BaSrAu2Ga2Sn4 (space group Amm2) / DFT-HSE06 / ΔH<sub>f</sub>: -0.53 eV per atom
Cd<sub>3</sub>Be<sub>3</sub>Se<sub>5</sub>Te (space group P3m1, No. 156) / GW (G0W0 from HSE06) / calculated minimum direct energy gap: 2.368 eV